Simulation summary

GGA-PBEsol run on HgVF6 (space group R-3) finished: formation energy = -2.29 eV atom⁻¹
mBEEF run on TaPd3Si5 (space group No. 44) finished: formation energy = -0.14 eV atom⁻¹
r2SCAN+D3(BJ) run on C10H12N2Se4 (space group P-1) (remark: doubtful: it includes the strain energy of another functional's geometry) finished: formation energy = -0.02 eV atom⁻¹
vdW-DF-cx run on RhPdIn2 (space group P4/mmm), started as P4/mmm (form 2) (remark: doubtful: it includes the strain energy of another functional's geometry) finished: formation energy = -0.47 eV atom⁻¹
SCAN run on Al2SSe2 (space group No. 71) (remark: doubtful: it includes the strain energy of another functional's geometry) finished: formation energy = -0.91 eV atom⁻¹
HSE run on AgCu2Al4 (space group No. 166) finished: formation energy = -0.04 eV atom⁻¹
LAK run on K6O2ClBr (space group No. 65) (remark: doubtful: it includes the strain energy of another functional's geometry) finished: formation energy = -1.61 eV atom⁻¹
HSE run on MnCd2Bi3S6 (space group No. 12) (remark: not the ground state) finished: formation energy = -0.30 eV atom⁻¹
MACE-MPA-0 (machine-learned potential) run on CoTiAl6 (space group P-6m2) finished: formation energy = -0.20 eV atom⁻¹
SevenNet-0 (machine-learned potential) run on PdNiInSb (space group No. 99) finished: formation energy = -0.19 eV atom⁻¹
HSE run on TiCu6Al5 (space group No. 65) finished: formation energy = -0.18 eV atom⁻¹
rVV10 run on CsRhS2 (space group No. 160) finished: formation energy = -0.85 eV atom⁻¹